Simulation summary

PBE gives the (010) face of GeSiO4 in P21212, no. 18 (7.0 Å thick) a surface energy of 1.2 J/m².
PBE predicts that InBP2 in R3m, no. 160 has a formation enthalpy of 0.1 eV per atom.